Calculated properties

- half-Heusler HfNiSi: PET-OMat-S (machine-learned potential) lowest optical phonon frequency at Γ (imaginary shown as negative) 241.6 1/cm
- Rb₂NaFeF₆ elpasolite: BLYP lowest optical phonon frequency at Γ (imaginary shown as negative) 49.33 1/cm
- Mn₃NF₁₂ (space group Im3̄m, cubic): r²SCAN maximum local spin moment 3.740 μ_B
- CaMgH₄ (space group P2₁/m, monoclinic): PBE atomic volume 11 A^3/atom